Computed values

Q: What does DFT-r2SCAN give for Cs2MgH4 (I4/mmm, #139)?
A: The Mg–H nearest-neighbor distance is 1.94 Å and the Cs–H nearest-neighbor distance is 3.04 Å.

Q: What does r2SCAN+rVV10 give for BaSiSe3 (C2/m, #12)?
A: The Si–Se nearest-neighbor distance is 2.22 Å and the Ba–Se nearest-neighbor distance is 3.34 Å.

Q: What does DFT-r2SCAN give for Ca3Al2Ge3O12 garnet?
A: The Ge–O nearest-neighbor distance is 1.76 Å, the Al–O nearest-neighbor distance is 1.92 Å and the Ca–O nearest-neighbor distance is 2.35 Å.

Task: estimate the DFT-r2SCAN result for Li2PbO3 (C2/c, #15).
Answer: Li–O nearest-neighbor distance 2.14 Å and Pb–O nearest-neighbor distance 2.15 Å

Task: estimate the r2SCAN+rVV10 result for KSmSe2 (R-3m, #166).
Answer: Sm–Se nearest-neighbor distance 2.93 Å and K–Se nearest-neighbor distance 3.28 Å

Q: What does DFT-r2SCAN give for double perovskite Ca2ScOsO6?
A: The Os–O nearest-neighbor distance is 1.96 Å, the Sc–O nearest-neighbor distance is 2.08 Å and the Ca–O nearest-neighbor distance is 2.34 Å.

Q: What does r2SCAN+U give for ScSnMoO6 (P42nm, #102)?
A: The Mo–O nearest-neighbor distance is 1.93 Å, the Sn–O nearest-neighbor distance is 2.04 Å and the Sc–O nearest-neighbor distance is 2.07 Å.

Q: What does r2SCAN+U give for ZnCoSnO4 (Imma, #74)?
A: The Zn–O nearest-neighbor distance is 1.98 Å, the Sn–O nearest-neighbor distance is 2.04 Å and the Co–O nearest-neighbor distance is 2.09 Å.